{"formula": "NbWB2", "sg": "Amm2", "xc": "MACE-MPA-0 (machine-learned potential)", "E_f [eV atom⁻¹]": -0.61}
{"formula": "Ca6SnO8", "sg": "Fm-3m", "xc": "HSE06@PBE", "theoretical lowest direct bandgap [eV]": 4.976}
{"formula": "MgCdS2", "sg": "R-3m", "case": "+1.5% biaxial strain in the (0001) plane", "xc": "PBE", "remark": "without LO-TO splitting", "ω_max(Γ) [cm^-1]": 266}
{"formula": "Hf3SnSe2S6", "case": "2D sheet, both in-plane lattice constants changed by +1.5%", "xc": "PBEsol", "energy difference ΔE with respect to the unstrained lattice [meV per atom]": 4.621, "mean in-plane stress (σxx + σyy)/2 (negative in compression) [N/m]": 1.248}
{"formula": "boron nitride (BN)", "case": "2D sheet, both in-plane lattice constants changed by +2%", "xc": "HSE06", "theoretical electronic band gap [eV]": 5.69}
{"formula": "MgCd2ZnS4", "sg": "P3m1", "xc": "PBEsol", "volume [Å^3/atom]": 22.8}
{"formula": "AgCuAu2Sn2", "sg": "Immm", "case": "+2% biaxial strain in the (010) plane, other dimensions held", "xc": "PBE", "⟨dNN⟩ [angstrom]": 2.822, "shortest Sn–X distance (X in the first shell) [angstrom]": 2.846, "distance from Sn to its farthest first-shell neighbor [angstrom]": 3.156}
{"formula": "monoclinic lanthanum tantalate", "sg": "P21/c", "case": "+0.5% strain applied along the [010] axis", "xc": "PET-OMAD-S (machine-learned potential)", "energy difference ΔE with respect to the unstrained lattice [meV per atom]": 0.994, "uniaxial stress σ (positive in tension) [GPa]": 0.408}